Calculated properties

Within vdW-DF3-opt2, Sr3SSe2 (space group P-3m1) is found to have a hole mass (harmonic mean over directions) of 0.479 m_e.
RhCu2 (space group P-62m) was studied in HSE06 hybrid DFT, where its computed band gap equals 0.0 eV.
Within DFT (PBEsol), cubic perovskite BaNbO3 (space group Pm-3m) is found to have a Poisson's ratio (Hill average) of 0.278, a longitudinal speed of sound in a polycrystal of 6.813 km/s, a transverse speed of sound in a polycrystal of 3.781 km/s and an elastic Debye temperature of 526.7 K.
Within MACE-MPA-0 (machine-learned potential), YSc2InN4 (space group I-4m2) (-1.6% biaxial strain in the (001) plane) is found to have an energy relative to the unstrained cell of 7.669 meV/atom and a mean in-plane stress, positive in tension of -6.200 GPa.